Compound & Symmetry & System & Theory & Remark & Result \\
\hline
Pt10GeSi4 & C2/m & Cu substituting for Pt (next to 1 Ge, 6 Pt and 3 Si), 10% Cu doping & BEEF-vdW & - & near-Fermi-level density of states (DOS, window half-width ≈ 0.4 eV) 0.331 states/eV per atom \\
MnNi4Ge (100) surface & C2/m & thickness t = 15.0 Å & DFT-HSE06 & - & near-Fermi-level density of states (DOS, window half-width ≈ 0.2 eV) 0.254 states/eV per atom; spin polarisation in the vicinity of the Fermi level 2.67 %; largest on-site spin moment 3.905 μB \\
Al4P3As & Pmm2 & Pb substituting for Al (next to 4 P), 1/16 substitution & DFT-HSE06 & doubtful: the run may have ended in a false, metastable or unconverged electronic or spin state & calculated largest gap near EF 1.321 eV; calculated HOMO-LUMO gap 0.000 eV; total magnetization of the cell 0.500 μB; largest on-site spin moment 0.060 μB \\
Ta3Mo5 (100) surface & I4/mmm & thickness t = 6.7 Å & DFT-r2SCAN & - & surface energy σ 3.10 J m⁻² \\